Simulation summary

2H-SiC (P6<sub>3</sub>mc), starting from the wurtzite structure / Tersoff (force field) / energy relative to the P63mc (form 1) phase: 0.00 meV atom⁻¹
hexagonal ZnS (P6<sub>3</sub>/mmc) / PBE+D3(BJ) (remark: doubtful: it includes the strain energy of another functional's geometry) / energy relative to the P63mc (form 1) phase: 270.0 meV atom⁻¹
hexagonal HfC (P6<sub>3</sub>/mmc) / WC (remark: doubtful: it includes the strain energy of another functional's geometry) / energy relative to the P63mc (form 1) phase: -288.4 meV atom⁻¹
ZnTe (P63mc), started as P63mc (form 2) / Stillinger-Weber (force field) / energy relative to the P63mc (form 1) phase: 0.01 meV atom⁻¹